Calculated properties

Task: estimate the r2SCAN result for a (001) film of ThC (approx. thickness 8 Å, Y instead of the outermost Th).
Answer: WF 2.61 eV

Q: What does PBEsol give for the (110) face of MnCoPt2Ni2 (P2/m, no. 10) (13.7 Å thick)?
A: The WF is 5.02 eV.

Q: What does PBEsol give for the (110) face of Ti5NiGa4 (P4/mmm, no. 123) (5.9 Å thick)?
A: The WF is 4.14 eV.

Q: What does LDA give for the (100) face of Ti3Zn2Ga (Cmmm, no. 65) (5.9 Å thick)?
A: The WF is 4.06 eV.

Task: estimate the r2SCAN result for the (100) face of Co2Ni8Zn (C2/m, no. 12) (12.2 Å thick).
Answer: WF 4.37 eV

Q: What does LDA give for a (100) film of MgScHf (approx. thickness 8 Å, Ag instead of the outermost Mg)?
A: The WF is 3.17 eV.

Q: What does HSE06 give for the (110) face of Hf5Pd3 (P4/mmm, no. 123) (11.4 Å thick)?
A: The WF is 3.81 eV.

Task: estimate the vdW-DF result for the (110) face of K2RuBr6 (C2/m, no. 12) (11.7 Å thick).
Answer: WF 5.68 eV

Task: estimate the r2SCAN result for the (110) face of Sc5NiAg4 (P4/mmm, no. 123) (6.9 Å thick).
Answer: WF 3.47 eV

Q: What does PBEsol give for a (100) film of TbIr2Ge2 (approx. thickness 8 Å, Rh instead of the outermost Ir)?
A: The WF is 4.26 eV.

Task: estimate the HSE06 result for the (0001) face of VPt3 (P6_3/mmc, no. 194) (6.7 Å thick) (remark: doubtful).
Answer: WF 5.09 eV

Q: What does r2SCAN give for the (10-10) surface of HCoO2 (R-3m) (8.2 Å film)?
A: The WF is 5.86 eV.

Q: What does MS-PBEl give for the (101) face of BaTiPt (P4/nmm, no. 129) (11.6 Å thick)?
A: The WF is 2.96 eV.

Task: estimate the r2SCAN result for a (101) film of Sr2Ag2In (approximately 9 Å thick, indexed in the ordered unit cell, with Ba on the outermost Sr sites).
Answer: WF 2.26 eV

Q: What does r2SCAN give for the (010) face of Fe5PtPdNi3 (Amm2, no. 38) (3.6 Å thick)?
A: The WF is 4.63 eV.

Q: What does HSE06 give for the (101) face of Mg2HfZn3 (P4/mmm, no. 123) (12.0 Å thick)?
A: The WF is 3.97 eV.

Q: What does r2SCAN+SOC give for the (110) face of MnP-type PtGe (4.7 Å thick)?
A: The WF is 4.83 eV.

Q: What does BLYP give for a (001) film of MgScPt (~8 Å thick, indexed on the ordered crystal's axes)?
A: The WF is 3.11 eV.

Task: estimate the r2SCAN result for a (100) film of TiMo2Al2 (approximately 10 Å thick, indexed in the ordered unit cell, with Ge on the outermost Al sites).
Answer: WF 4.44 eV

Q: What does LDA give for the (101) surface of RhPd5 (P4/mmm) (10.6 Å film)?
A: The WF is 5.24 eV.

Task: estimate the PBEsol result for the (10-11) face of BaGa3 (P6_3/mmc, no. 194) (7.3 Å thick).
Answer: WF 3.47 eV

Task: estimate the MGGAC result for the (11-20) surface of Ag2Al7 (P-31m) (5.1 Å film).
Answer: WF 4.37 eV

Q: What does PBEsol give for the (010) face of Mg5Rh6Te (Cmmm, no. 65) (13.1 Å thick)?
A: The WF is 4.23 eV.

Task: estimate the BEEF-vdW result for a (100) film of Ir4Al (roughly 9 Å in thickness, a {310} face of the cubic parent, outermost iridium substituted with platinum).
Answer: WF 5.25 eV

Task: estimate the BEEF-vdW result for the (001) face of Ti3Cu2Al4 (C2/m, no. 12) (13.5 Å thick).
Answer: WF 4.37 eV

Task: estimate the HSE06 result for the (100) face of Pt2Cu13 (P-1, no. 2) (10.6 Å thick).
Answer: WF 4.39 eV

Task: estimate the HISS result for a (100) film of RuCuAl4 (approx. thickness 12 Å, Ni instead of the outermost Al).
Answer: WF 4.63 eV

Q: What does PBEsol give for the (110) surface of ScAgZn2 (F-43m) (6.8 Å film)?
A: The WF is 4.05 eV.

Q: What does PBEsol give for the (10-10) surface of MgScPd4Ga2 (R-3m) (3.8 Å film)?
A: The WF is 3.76 eV.

Task: estimate the r2SCAN result for the (11-20) face of Pt2PdGe4 (R-3m, no. 166) (9.9 Å thick).
Answer: WF 4.75 eV

Task: estimate the r2SCAN+SOC result for the (010) face of Sr2CaGa2Ge2 (Immm, no. 71) (4.6 Å thick).
Answer: WF 2.80 eV

Q: What does LDA give for the (001) face of Co5Se8 (F-43m, no. 216) (9.7 Å thick)?
A: The WF is 5.27 eV.